{"formula": "a-Al2O3 (7.2 OH/nm²)", "case": "reaction [C2H3O2]* + Mo(cht)(CO)3 → [C2H3O2]Mo(cht)(CO)2* + CO (Mo(cht)(CO)3 = tricarbonyl(cycloheptatriene)molybdenum) at a full inhibitor layer of acetic acid (bound by AcOH + OH* → C2H3O2* + H2O; 5.4 per nm²), less one molecule per cell,, supercell area of 1.11 nm²", "xc": "r2SCAN+rVV10", "remark": "not checked against measurements; from a constrained structure, not a true saddle; one patch of a glass that a learned potential made; the reference layer relaxed to a lower form; the slab has a lower form", "transition-state energy (relative to the separated reactants) [eV]": 0.89, "activation barrier (from the adsorbed state) [eV]": 1.76}
{"formula": "polycrystalline C54 TiSi2 interconnect line with a 1 nm nonconducting liner", "case": "trench twice as deep as wide, 295 K, diffuse walls, grain length a third of the conductor's width", "xc": "r2SCAN + a Boltzmann-Landauer line model", "remark": "not checked against measurements; some of the line model's inputs missed their lab checks", "resistance per length (12 nm wide trench) [Ω/μm]": 3540}
{"formula": "cubic Ag (silver)", "sg": "No. 225", "xc": "RPBE on rescaled r2SCAN geometries", "remark": "not checked against measurements", "bulk ballistic conductance per area at 300 K (along [1-21]) [×10¹⁵ S/m²]": 0.829}
{"formula": "inverse perovskite Ba3PbO", "sg": "Pm-3m", "case": "r2SCAN structure", "xc": "LAK", "remark": "without dispersion, so weakly bound layers or chains may lie too far apart; its Fermi surface is small, so slight doping could change this greatly; it has a gap, or nearly one, in some functional, so may be no metal", "mean Fermi velocity [×10⁵ m/s]": 4.71}
{"formula": "amorphous multicomponent oxide with In, Ga and Zn cations in a mole ratio of 2:2:1", "case": "O atom (bonded to 2 In and 1 Zn at 1.93 to 2.18 Å), defect-free, melt-quenched sample 7", "xc": "r2SCAN with semicore states", "remark": "such values missed their lab check; a learned potential made the glass", "quadrupole coupling C_Q of ¹⁷O [MHz]": 4.26}
{"formula": "amorphous InGaZnO4 of low density (4.75 g/cm³)", "case": "Ga atom (bonded to 4 O at 1.81 to 1.90 Å) (the higher in coupling of 2 such), defect-free, quenched sample 1", "xc": "LAK on r2SCAN geometries", "remark": "such values missed their lab check; a learned potential made the glass; the sign means little, as η is near 1", "quadrupole coupling C_Q of ⁷¹Ga [MHz]": 18.0}
{"formula": "unsupported 12-cation-layer (001) slab cleaved from ferroelectric o-HfO2 (Pca21)", "case": "polar axis: c, supercell: 1×2, negative-to-positive face transfer: 1 O²⁻ per 52 Å²", "xc": "one-shot HSE06 on r2SCAN+rVV10 orbitals and geometries", "remark": "not checked against measurements; rough, as the bare film leaves this phase", "energy change from the bare film (per pair of charges put on the faces, negative if favorable) [eV]": 2.677}
{"formula": "W(110) (clean surface)", "case": "reaction SiH3(nBu) → SiH2(nBu)* + H* (SiH3(nBu) = butylsilane), 1.13 nm² slab cell, gas phase at 10 Pa", "xc": "transition-state theory on r2SCAN+rVV10", "remark": "this method missed its lab check on sticking probabilities; an upper limit; no saddle was found", "log10 of the net rate per site in s⁻¹, ignoring competing reactions (150 °C)": 4.4, "log10 of the net rate per site in s⁻¹, ignoring competing reactions (250 °C)": 4.4, "log10 of the net rate per site in s⁻¹, ignoring competing reactions (350 °C)": 4.4, "log10 of the net rate per site in s⁻¹, ignoring competing reactions (450 °C)": 4.3}
{"formula": "gaseous LaCp2Me", "xc": "PBE0-D3(BJ)", "shortest La-C distance (centre to ligand) [Å]": 2.487, "longest La-C distance (centre to ligand) [Å]": 2.819, "intrinsic atomic orbital charge on the central La [e]": 1.15, "Bader charge on the central La [e]": 1.86}
{"formula": "the gas-phase dissociation SiCl2(C2H4)⁺ → SiCl2⁺ + C2H4", "xc": "ωB97M-V//ωB97X-D3(BJ)", "remark": "not checked against measurements", "dissociation energy at 0 K [eV]": 1.99}
{"formula": "AlN (aluminum nitride)", "case": "Ge-C pair (GeAl–CN), charge +1, Cs symmetry, atom: the defect's C, with 1 Ge and 3 Al as neighbours", "xc": "HSE06 at r2SCAN's lattice", "single-atom (Einstein) wavenumber (stiffest axis, with all other atoms held) [cm-1]": 765}
{"formula": "Sc-substituted wurtzite AlN (29.2% cation-site substitution)", "case": "fully relaxed, single Al34Sc14N48 SQS", "xc": "r2SCAN+rVV10", "mean Born effective charge of Al (perpendicular to c) [e]": 2.62, "mean Born effective charge of Al (along c) [e]": 2.74, "mean Born effective charge of Sc (perpendicular to c) [e]": 2.99, "mean Born effective charge of Sc (along c) [e]": 3.24, "mean Born effective charge of N (perpendicular to c) [e]": -2.73, "mean Born effective charge of N (along c) [e]": -2.88}